Computed values

| crystal | case | functional | remark | result |
|---|---|---|---|---|
| amorphous In-Ga-Zn oxide (In:Ga:Zn = 1:1:2) | O atom (neighbours Ga at 1.83 Å (which has 3 O), Zn at 1.94 Å (4 O), Zn at 1.97 Å (4 O); 2.73 Å from the defect) at an O vacancy (charge +1; the missing O was bonded to 1 In, 1 Ga and 2 Zn; nearest metals Zn at 1.8 Å, Ga at 1.9 Å, In at 2.2 Å, Zn at 2.4 Å and In at 3.4 Å) | HSE06 on r²SCAN geometries | a learned potential made the glass; it may ionize in a larger cell; this form is never the stable one in HSE06 | N_s↑ − N_s↓ in the atom's PAW sphere 0.006 electrons; n_p↑ − n_p↓ within the atomic PAW sphere 0.056 electrons |
| α-cristobalite SiO2(101) with 4.9 single silanols per nm² | etch step (*O)3SiH + HF(g) → (*O)2SiHF + *OH (HF breaking the Si-O back bond), 1.63 nm² cell | RPBE//r²SCAN+rVV10 | r2SCAN+rVV10 missed its lab check on barriers | forward barrier from the adsorbed state 1.49 eV; saddle-point energy relative to the separated-reactant asymptote 1.10 eV; backward barrier 0.57 eV |
| amorphous indium gallium zinc oxide with an atomic ratio of In:Ga:Zn = 2:1:1 | Zn atom (neighbours O at 1.87, 2.06, 2.20 and 2.20 Å; H at 1.90 Å; nearest metal Ga at 2.85 Å; 1.9 Å from the defect) at an O vacancy holding two H (charge 0; as two H on metals; the missing O was bonded to 2 In and 2 Zn; nearest metals Zn at 2.0 Å, In at 2.1 Å, In at 2.2 Å, Zn at 2.5 Å and Zn at 3.4 Å) | DFT-r2SCAN | not checked against measurements; a learned potential made the glass; with the core hole its sign may differ | initial-state zinc 1s core-electron binding energy minus its mean value in the film without defects 0.72 eV; ΔE_B(Zn 1s, initial state) with respect to the same site in the defect-free cell 0.82 eV |
| aqueous SiH₃-Cl + H2O reaction (Si–Cl cleavage assisted by HF) | microsolvated by 3 extra waters, 1 mol/L etchant, associative route | PBE0-D3(BJ)/SMD//B3LYP-D4 | this method missed its lab check | largest free energy barrier at 25 °C measured from the reactants or any preceding minimum 27.7 kJ mol⁻¹; common logarithm of the transition-state theory (TST) rate per bond per second in 1 molar etchant at 25 °C 7.9 |
| gaseous AlMe(OH)2 | - | PBE0-D3(BJ) | - | Al-C bond length (central atom to ligand) 1.938 Å; Al-O bond length (central atom to ligand) 1.694 Å; intrinsic atomic orbital (IAO) charge of the central Al atom 1.40 e; Bader partial charge on the Al centre 2.44 e |
| OH-terminated amorphous Al₂O₃ (7.2 OH nm⁻²) | surface O atom (bonded to 3 Al; accepting an H bond from O; 2.9 Å below the adsorbate-free surface's top heavy atom) beside intact adsorbed TiBr4, coverage 0.90 × 10¹⁴ cm⁻² | PBEsol ΔSCF on r²SCAN+rVV10 geometries | its lab check passed, but had no case like this; one small patch, and a learned potential made the glass; the surface is metastable, as it has a lower form; partly dissociated, with a bond stretched by over 18%; a bond of the surface opens | O 1s BE (vs. E_vac of the adsorbate-free surface, one-point calibration to experiment) 536.11 eV; binding energy offset of the oxygen 1s photoemission peak from the substrate's own peak 0.07 eV |
| two-atom system of uncharged H and Cr in free space | CM-frame energies, classical scattering off the repulsive wall of the lowest electronic state found | scalar-relativistic Hartree-Fock | not checked against measurements | cross section for momentum transfer at an energy of 100 eV 0.792 Å²; cross section for momentum transfer at an energy of 300 eV 0.357 Å²; cross section for momentum transfer at an energy of 1000 eV 0.117 Å²; cross section for momentum transfer at an energy of 3000 eV 0.0323 Å² |
| gaseous TaHCp2 | - | ωB97X-D3(BJ) | - | net dipole moment 1.90 D |